ScFeCo intermetallic (Imma, #74), ion: Co, by: vacancy, directions: 1
functional: a learned potential (on structures that it relaxed and DFT didn't)
activation energy for cobalt migration by the vacancy mechanism along the most favourable path, from a machine-learned interatomic potential: 1.15 eV